[r²SCAN] MgSbAsO6 (P-31c): CBM effective mass = 0.36 m0
[r²SCAN] K2NdAcO4 (P2/m): CBM effective mass = 0.73 m0
[r²SCAN+rVV10] orthorhombic C6H6CuN5 (Pmmn): CBM effective mass = 2.70 m0
[r²SCAN+rVV10] monoclinic C16H14N2O (P21/m): CBM effective mass = 5.40 m0
[r²SCAN+rVV10] trigonal Mg3Cd2O4(OH)2 (P-3m1): CBM effective mass = 0.38 m0
[r²SCAN+rVV10] EuI2 (Pnma): CBM effective mass = 0.79 m0
[r²SCAN] monoclinic Sr(NO2)2·H2O (P21): CBM effective mass = 18.00 m0
[r²SCAN] trigonal Ca3EuN2I2 (P3m1): CBM effective mass = 1.00 m0